Q: What does harmonic transition-state theory on rev-vdW-DF2 give for the formation of CH3CH(CH3)O* and H* from CH3CH(CH3)OH* on the Mo(110) slab with Cp preadsorbed at a surface density of 2.3 nm⁻² (slab cell with a surface area of 1.75 nm²) (remark: this method missed its lab check on clean surfaces' barriers; may be too fast, as any rise to the separated fragments isn't counted)?
A: The log10 of the forward rate constant in s⁻¹ at 200 °C is 12.1, the log10 of the forward rate constant in s⁻¹ at 300 °C is 12.2 and the log10 of the forward rate constant in s⁻¹ at 400 °C is 12.3.

Task: estimate the harmonic transition-state theory on RPBE//rev-vdW-DF2 result for H2O2(ads) → OOH(ads) + H(ads) on Ir(111) at a Cl precoverage of 7.8 nm⁻² (slab cell with a surface area of 1.03 nm²) (remark: the layer rearranges into a higher form than its reference, and a lower one may exist; the search may have missed a lower arrangement of the layer; may be too fast, as any rise to the separated fragments isn't counted; a reactant or product has no intact minimum; the reactant is unbound in this method, so this means little).
Answer: log10 of the forward rate constant in s⁻¹ at 200 °C 3.1, log10 of the forward rate constant in s⁻¹ at 300 °C 4.9 and log10 of the forward rate constant in s⁻¹ at 400 °C 6.1